Computed values

* SiGe in P-6m2, #187, at 3 gigapascals: HSE06 hybrid DFT V/N 20.6 Å^3/atom